First-principles data

formula, space group, system, experimental value, theory, bulk modulus [GPa]
BCT-zinc monoxide, -, -, "ZnO (hexagonal, P63mc): bulk modulus 143 GPa (293 K, polycrystal average from single-crystal data)", PBE+D3(BJ), 127
CrTi6C4Nb, "P-6m2, no. 187", -, -, PET-OMat-S (machine-learned potential), 184
Heusler MnRh2Sn, -, -, -, MACE-MPA-0 (machine-learned potential), 184
ordered Ga0.75Al0.25Sb0.25As0.75, "Cm, no. 8", -, -, PET-OMAD-S (machine-learned potential), 60
V2Al, P42/mnm, -, -, PET-OMat-S (machine-learned potential), 147
SC16 gallium monoarsenide, -, -, GaAs (F-43m): bulk modulus 75.5 GPa, PET-OMat-S (machine-learned potential), 56
potassium tetrafluorogallate, "I-4m2, no. 119", -, -, LDA, 38
ordered InTe0.375Se0.375S0.25, "Pm, no. 6", -, -, PET-MAD-S 1.6+D3(BJ) (machine-learned potential), 28
Ge5SiN8, F-43m, -, -, PET-MAD-S 1.6 (machine-learned potential), 255
YSc2In2N5, R-3m, -, -, MACE-MPA-0 (machine-learned potential), 158
ordered SnTe0.5Se0.5, "P4/mmm, no. 123", on the lattice of Pb2TeSe, -, rev-vdW-DF2, 34
ordered Na0.5Li0.5Ba3N, "P-6m2, no. 187", -, -, MACE-MPA-0 (machine-learned potential), 10